vacuum-separated ZrO₂ (001) slab containing 6 cation layers and constructed from the monoclinic structure (space group P21/c), 2×1 cell, bare, doped with 1 N for O and 1 F for O per 54 Å² cell, dopants in the second cation layer | r²SCAN+rVV10 (remark: not checked against measurements) | shortest N–F distance: 3.40 Å | average change in bond vectors far from the dopants: 0.01 Å